We ran PBEsol + Boltzmann transport with a constant mean free path on CsCl-type osmium monosilicide (DFT-r2SCAN optimised crystal structure) (remark: not checked against measurements) and found that its transverse orbital magnetoresistance ratio averaged over three axes for field times mean free path of 100 T nm is 2.5 %, its transverse orbital magnetoresistance ratio averaged over three axes for field times mean free path of 1000 T nm is 53 %, its longitudinal Lorentz-force magnetoresistance Δρ/ρ0 (three-axis mean, B × mean free path = 100 T nm) is 1.4 % and its longitudinal Lorentz-force magnetoresistance Δρ/ρ0 (three-axis mean, B × mean free path = 1000 T nm) is 20 %. When orthorhombic Sr2Cu2O5 (Pbam) (geometry optimized at the r²SCAN level, axis convention c < a < b) is calculated with r²SCAN+SOC + Boltzmann transport with a constant mean free path (remark: not checked against measurements; it has a gap, or nearly one, in some functional, so may be no metal), the transverse orbital magnetoresistance ratio averaged over three axes for field times mean free path of 100 T nm is 2.0 %, the transverse orbital magnetoresistance ratio averaged over three axes for field times mean free path of 1000 T nm is 60 %, the longitudinal Lorentz-force magnetoresistance Δρ/ρ0 (three-axis mean, B × mean free path = 100 T nm) is 0.44 % and the longitudinal Lorentz-force magnetoresistance Δρ/ρ0 (three-axis mean, B × mean free path = 1000 T nm) is 8.3 %. When monoclinic Os4Al13 (C2/m) (r2SCAN-optimized geometry with lattice parameters b < c < a) is calculated with r²SCAN+SOC + Boltzmann transport with a constant mean free path (remark: not checked against measurements), the transverse orbital magnetoresistance ratio averaged over three axes for field times mean free path of 100 T nm is 1.1 %, the transverse orbital magnetoresistance ratio averaged over three axes for field times mean free path of 1000 T nm is 38 %, the longitudinal Lorentz-force magnetoresistance Δρ/ρ0 (three-axis mean, B × mean free path = 100 T nm) is 0.52 % and the longitudinal Lorentz-force magnetoresistance Δρ/ρ0 (three-axis mean, B × mean free path = 1000 T nm) is 16 %. We ran r²SCAN+SOC + Boltzmann transport with a constant mean free path on orthorhombic LuNiGa2 (Cmcm) (r²SCAN geometry, a < c < b setting) (remark: not checked against measurements) and found that its transverse orbital magnetoresistance ratio averaged over three axes for field times mean free path of 100 T nm is 1.4 %, its transverse orbital magnetoresistance ratio averaged over three axes for field times mean free path of 1000 T nm is 29 %, its longitudinal Lorentz-force magnetoresistance Δρ/ρ0 (three-axis mean, B × mean free path = 100 T nm) is 0.32 % and its longitudinal Lorentz-force magnetoresistance Δρ/ρ0 (three-axis mean, B × mean free path = 1000 T nm) is 8.2 %. We ran r²SCAN+SOC + Boltzmann transport with a constant mean free path on orthorhombic YGe3 (Cmcm) (geometry optimized at the r²SCAN level, axis convention c < a < b) (remark: not checked against measurements) and found that its transverse orbital magnetoresistance ratio averaged over three axes for field times mean free path of 100 T nm is 3.1 %, its transverse orbital magnetoresistance ratio averaged over three axes for field times mean free path of 1000 T nm is 62 %, its longitudinal Lorentz-force magnetoresistance Δρ/ρ0 (three-axis mean, B × mean free path = 100 T nm) is 1.6 % and its longitudinal Lorentz-force magnetoresistance Δρ/ρ0 (three-axis mean, B × mean free path = 1000 T nm) is 29 %. When tetragonal PtPb2 (I4/mcm) (DFT-r2SCAN optimised crystal structure) is calculated with r²SCAN + Boltzmann transport with a constant mean free path (remark: not checked against measurements), the transverse orbital magnetoresistance ratio averaged over three axes for field times mean free path of 100 T nm is 3.0 %, the transverse orbital magnetoresistance ratio averaged over three axes for field times mean free path of 1000 T nm is 72 %, the longitudinal Lorentz-force magnetoresistance Δρ/ρ0 (three-axis mean, B × mean free path = 100 T nm) is 1.9 % and the longitudinal Lorentz-force magnetoresistance Δρ/ρ0 (three-axis mean, B × mean free path = 1000 T nm) is 29 %. We ran LAK + Boltzmann transport with a constant mean free path on tetragonal ScNiC2 (P4/nmm) (DFT-r2SCAN optimised crystal structure) (remark: not checked against measurements) and found that its transverse orbital magnetoresistance ratio averaged over three axes for field times mean free path of 100 T nm is 0.79 %, its transverse orbital magnetoresistance ratio averaged over three axes for field times mean free path of 1000 T nm is 23 %, its longitudinal Lorentz-force magnetoresistance Δρ/ρ0 (three-axis mean, B × mean free path = 100 T nm) is 0.42 % and its longitudinal Lorentz-force magnetoresistance Δρ/ρ0 (three-axis mean, B × mean free path = 1000 T nm) is 8.6 %. When hexagonal CaGaSn (P63/mmc) (DFT-r2SCAN optimised crystal structure) is calculated with LAK + Boltzmann transport with a constant mean free path (remark: not checked against measurements), the transverse orbital magnetoresistance ratio averaged over three axes for field times mean free path of 100 T nm is 1.8 %, the transverse orbital magnetoresistance ratio averaged over three axes for field times mean free path of 1000 T nm is 93 %, the longitudinal Lorentz-force magnetoresistance Δρ/ρ0 (three-axis mean, B × mean free path = 100 T nm) is 0.43 % and the longitudinal Lorentz-force magnetoresistance Δρ/ρ0 (three-axis mean, B × mean free path = 1000 T nm) is 6.4 %. We ran r²SCAN + Boltzmann transport with a constant mean free path on orthorhombic TaCoSi (Pnma) (r2SCAN-optimized geometry with lattice parameters b < a < c) (remark: not checked against measurements) and found that its transverse orbital magnetoresistance ratio averaged over three axes for field times mean free path of 100 T nm is 2.3 %, its transverse orbital magnetoresistance ratio averaged over three axes for field times mean free path of 1000 T nm is 76 %, its longitudinal Lorentz-force magnetoresistance Δρ/ρ0 (three-axis mean, B × mean free path = 100 T nm) is 0.85 % and its longitudinal Lorentz-force magnetoresistance Δρ/ρ0 (three-axis mean, B × mean free path = 1000 T nm) is 20 %. We ran PBEsol + Boltzmann transport with a constant mean free path on tetragonal PdBi2 (I4/mmm) (DFT-r2SCAN optimised crystal structure) (remark: not checked against measurements; without dispersion, so weakly bound layers or chains may lie too far apart; the lattice has imaginary phonons at 295 K in one or more functionals) and found that its transverse orbital magnetoresistance ratio averaged over three axes for field times mean free path of 100 T nm is 1.2 %, its transverse orbital magnetoresistance ratio averaged over three axes for field times mean free path of 1000 T nm is 41 %, its longitudinal Lorentz-force magnetoresistance Δρ/ρ0 (three-axis mean, B × mean free path = 100 T nm) is 0.66 % and its longitudinal Lorentz-force magnetoresistance Δρ/ρ0 (three-axis mean, B × mean free path = 1000 T nm) is 19 %. We ran r²SCAN + Boltzmann transport with a constant mean free path on cubic Nb3Al2C (P4132) (DFT-r2SCAN optimised crystal structure) (remark: not checked against measurements) and found that its transverse orbital magnetoresistance ratio averaged over three axes for field times mean free path of 100 T nm is 4.0 %, its transverse orbital magnetoresistance ratio averaged over three axes for field times mean free path of 1000 T nm is 140 %, its longitudinal Lorentz-force magnetoresistance Δρ/ρ0 (three-axis mean, B × mean free path = 100 T nm) is 1.5 % and its longitudinal Lorentz-force magnetoresistance Δρ/ρ0 (three-axis mean, B × mean free path = 1000 T nm) is 25 %. We ran r²SCAN+SOC + Boltzmann transport with a constant mean free path on tetragonal Mg2Ir5ZnB2 (P4/mbm) (DFT-r2SCAN optimised crystal structure) (remark: not checked against measurements) and found that its transverse orbital magnetoresistance ratio averaged over three axes for field times mean free path of 100 T nm is 5.1 %, its transverse orbital magnetoresistance ratio averaged over three axes for field times mean free path of 1000 T nm is 150 %, its longitudinal Lorentz-force magnetoresistance Δρ/ρ0 (three-axis mean, B × mean free path = 100 T nm) is 3.4 % and its longitudinal Lorentz-force magnetoresistance Δρ/ρ0 (three-axis mean, B × mean free path = 1000 T nm) is 63 %. We ran HSE06 + Boltzmann transport with a constant mean free path on niobium tin carbide MAX phase (DFT-r2SCAN optimised crystal structure) (remark: not checked against measurements) and found that its transverse orbital magnetoresistance ratio averaged over three axes for field times mean free path of 100 T nm is 0.60 %, its transverse orbital magnetoresistance ratio averaged over three axes for field times mean free path of 1000 T nm is 23 %, its longitudinal Lorentz-force magnetoresistance Δρ/ρ0 (three-axis mean, B × mean free path = 100 T nm) is 0.20 % and its longitudinal Lorentz-force magnetoresistance Δρ/ρ0 (three-axis mean, B × mean free path = 1000 T nm) is 6.2 %. We ran LAK + Boltzmann transport with a constant mean free path on MnP-type palladium monosilicide (r2SCAN-optimized geometry with lattice parameters b < a < c) (remark: not checked against measurements) and found that its transverse orbital magnetoresistance ratio averaged over three axes for field times mean free path of 100 T nm is 1.4 %, its transverse orbital magnetoresistance ratio averaged over three axes for field times mean free path of 1000 T nm is 31 %, its longitudinal Lorentz-force magnetoresistance Δρ/ρ0 (three-axis mean, B × mean free path = 100 T nm) is 0.50 % and its longitudinal Lorentz-force magnetoresistance Δρ/ρ0 (three-axis mean, B × mean free path = 1000 T nm) is 11 %. We ran HSE06 + Boltzmann transport with a constant mean free path on hexagonal K2Ni12As7 (P-6) (DFT-r2SCAN optimised crystal structure) (remark: not checked against measurements) and found that its transverse orbital magnetoresistance ratio averaged over three axes for field times mean free path of 100 T nm is 2.5 %, its transverse orbital magnetoresistance ratio averaged over three axes for field times mean free path of 1000 T nm is 77 %, its longitudinal Lorentz-force magnetoresistance Δρ/ρ0 (three-axis mean, B × mean free path = 100 T nm) is 1.2 % and its longitudinal Lorentz-force magnetoresistance Δρ/ρ0 (three-axis mean, B × mean free path = 1000 T nm) is 28 %. When Sc2MgGa2 (P4/mbm) (r2SCAN structure) is calculated with PBEsol + Boltzmann transport with a constant mean free path (remark: not checked against measurements), the transverse orbital magnetoresistance ratio averaged over three axes for field times mean free path of 100 T nm is 2.3 %, the transverse orbital magnetoresistance ratio averaged over three axes for field times mean free path of 1000 T nm is 46 %, the longitudinal Lorentz-force magnetoresistance Δρ/ρ0 (three-axis mean, B × mean free path = 100 T nm) is 1.4 % and the longitudinal Lorentz-force magnetoresistance Δρ/ρ0 (three-axis mean, B × mean free path = 1000 T nm) is 24 %. When Cr3Si-type Nb3Sb (DFT-r2SCAN optimised crystal structure) is calculated with LAK + Boltzmann transport with a constant mean free path (remark: not checked against measurements), the transverse orbital magnetoresistance ratio averaged over three axes for field times mean free path of 100 T nm is 6.0 %, the transverse orbital magnetoresistance ratio averaged over three axes for field times mean free path of 1000 T nm is 110 %, the longitudinal Lorentz-force magnetoresistance Δρ/ρ0 (three-axis mean, B × mean free path = 100 T nm) is 1.9 % and the longitudinal Lorentz-force magnetoresistance Δρ/ρ0 (three-axis mean, B × mean free path = 1000 T nm) is 22 %. When orthorhombic yttrium tritelluride (YTe3) (Cmcm) (r²SCAN geometry, a < c < b setting) is calculated with r²SCAN+SOC + Boltzmann transport with a constant mean free path (remark: not checked against measurements; without dispersion, so weakly bound layers or chains may lie too far apart), the transverse orbital magnetoresistance ratio averaged over three axes for field times mean free path of 100 T nm is 1.2 %, the transverse orbital magnetoresistance ratio averaged over three axes for field times mean free path of 1000 T nm is 73 %, the longitudinal Lorentz-force magnetoresistance Δρ/ρ0 (three-axis mean, B × mean free path = 100 T nm) is 0.52 % and the longitudinal Lorentz-force magnetoresistance Δρ/ρ0 (three-axis mean, B × mean free path = 1000 T nm) is 11 %. We ran HSE06 + Boltzmann transport with a constant mean free path on tetragonal PtPb4 (P4/nbm) (DFT-r2SCAN optimised crystal structure) (remark: not checked against measurements) and found that its transverse orbital magnetoresistance ratio averaged over three axes for field times mean free path of 100 T nm is 5.6 %, its transverse orbital magnetoresistance ratio averaged over three axes for field times mean free path of 1000 T nm is 100 %, its longitudinal Lorentz-force magnetoresistance Δρ/ρ0 (three-axis mean, B × mean free path = 100 T nm) is 3.1 % and its longitudinal Lorentz-force magnetoresistance Δρ/ρ0 (three-axis mean, B × mean free path = 1000 T nm) is 36 %. When L21 Ni2ZnGe (DFT-r2SCAN optimised crystal structure) is calculated with PBEsol + Boltzmann transport with a constant mean free path (remark: not checked against measurements), the transverse orbital magnetoresistance ratio averaged over three axes for field times mean free path of 100 T nm is 0.44 %, the transverse orbital magnetoresistance ratio averaged over three axes for field times mean free path of 1000 T nm is 15 %, the longitudinal Lorentz-force magnetoresistance Δρ/ρ0 (three-axis mean, B × mean free path = 100 T nm) is 0.13 % and the longitudinal Lorentz-force magnetoresistance Δρ/ρ0 (three-axis mean, B × mean free path = 1000 T nm) is 5.6 %. We ran HSE06 + Boltzmann transport with a constant mean free path on hexagonal Ta5Ge3B (P63/mcm) (DFT-r2SCAN optimised crystal structure) (remark: not checked against measurements) and found that its transverse orbital magnetoresistance ratio averaged over three axes for field times mean free path of 100 T nm is 4.2 %, its transverse orbital magnetoresistance ratio averaged over three axes for field times mean free path of 1000 T nm is 96 %, its longitudinal Lorentz-force magnetoresistance Δρ/ρ0 (three-axis mean, B × mean free path = 100 T nm) is 2.1 % and its longitudinal Lorentz-force magnetoresistance Δρ/ρ0 (three-axis mean, B × mean free path = 1000 T nm) is 29 %. When CsCl-type MgRh (Pm-3m) (DFT-r2SCAN optimised crystal structure) is calculated with r²SCAN + Boltzmann transport with a constant mean free path (remark: not checked against measurements), the transverse orbital magnetoresistance ratio averaged over three axes for field times mean free path of 100 T nm is 0.35 %, the transverse orbital magnetoresistance ratio averaged over three axes for field times mean free path of 1000 T nm is 17 %, the longitudinal Lorentz-force magnetoresistance Δρ/ρ0 (three-axis mean, B × mean free path = 100 T nm) is 0.060 % and the longitudinal Lorentz-force magnetoresistance Δρ/ρ0 (three-axis mean, B × mean free path = 1000 T nm) is 2.0 %. We ran HSE06 + Boltzmann transport with a constant mean free path on BaAu (Pnma) (r2SCAN structure, axes b < c < a) (remark: not checked against measurements) and found that its transverse orbital magnetoresistance ratio averaged over three axes for field times mean free path of 100 T nm is 2.5 %, its transverse orbital magnetoresistance ratio averaged over three axes for field times mean free path of 1000 T nm is 80 %, its longitudinal Lorentz-force magnetoresistance Δρ/ρ0 (three-axis mean, B × mean free path = 100 T nm) is 1.3 % and its longitudinal Lorentz-force magnetoresistance Δρ/ρ0 (three-axis mean, B × mean free path = 1000 T nm) is 27 %. We ran LAK + Boltzmann transport with a constant mean free path on hexagonal TlBi2 (P6/mmm) (DFT-r2SCAN optimised crystal structure) (remark: not checked against measurements; without dispersion, so weakly bound layers or chains may lie too far apart; the lattice has imaginary phonons at 295 K in one or more functionals) and found that its transverse orbital magnetoresistance ratio averaged over three axes for field times mean free path of 100 T nm is 1.8 %, its transverse orbital magnetoresistance ratio averaged over three axes for field times mean free path of 1000 T nm is 36 %, its longitudinal Lorentz-force magnetoresistance Δρ/ρ0 (three-axis mean, B × mean free path = 100 T nm) is 0.56 % and its longitudinal Lorentz-force magnetoresistance Δρ/ρ0 (three-axis mean, B × mean free path = 1000 T nm) is 8.4 %.